| Compound | Symmetry | Method | Calculated VBM–CBM gap [eV] |
|---|---|---|---|
| SrLa | P4/nmm | revTPSS | 0.00 |